AlSc2N (P6_3/mmc, no. 194) by r2SCAN → ΔE_f -1.24 eV atom⁻¹
Cu2Li (I4/mmm, no. 139) by PBEsol → smallest principal value of the phonon-limited resistivity tensor at 300 K 3.14 μΩ-cm, ratio of the resistivity along the least conductive direction to that along the most conductive 2.53, electron-phonon resistivity at 77 K in the Ziman approximation 0.52 μΩ-cm, phonon-limited (1/ρ)(dρ/dT) at T = 300 K 0.39 % per K, Drude transport lifetime τ_tr at T = 300 K 21.9 fs, plasma frequency (PBEsol) 7.54 eV
In4NiLu (Cmcm, no. 63) by r2SCAN → bandwidth of hyperbolic dispersion 0.00 eV, C* 2, lightness L* 84, a* (+ red, − green) 1, b* component in CIE L*a*b* color space 1, lowest of the three principal plasma energies 3.25 eV
ZrRb2Br6 (Fm-3m, no. 225) by r2SCAN+rVV10, averaged at 300 K → mean hole effective mass m_h* 1.48 m_e
AlGaAcH (P3m1, no. 156), temperature: 300, bands: hse06, carriers: holes, doping: 19 by perturbation theory (r2SCAN) → ε_inf specified in the AMSET settings 27.1
CsInO2 (R-3m), temperature: 300, carriers: electrons, doping: 20 by r2SCAN → longitudinal elastic modulus (AMSET input) 156 GPa
Pd2YGe2 (I4/mmm, no. 139) by r2SCAN → ΔE_f -0.84 eV atom⁻¹
TcSc2Si (Fm-3m, no. 225) by linear response in PBEsol → λ_e-ph 0.37
Ti2BeN3 (P6_3mc, no. 186) by r2SCAN+rVV10 → theoretical band gap 0.00 eV
CaSr2Ba (Fm-3m, no. 225) by r2SCAN → volume 53.8 Å³ per atom
K2NaNb2O14P3 (Cc, no. 9) by r2SCAN → ΔE_f -2.58 eV atom⁻¹
MgYb3 (Pm-3m, no. 221) by PBEsol, Reuss's bound at 300 K → PBEsol Reuss bulk modulus K_R at 300 K 23 GPa